When Ca2TeSe in P4/mmm is calculated with PBEsol, the length of lattice vector a is 4.322 angstrom and the c-axis lattice parameter is 24.32 angstrom.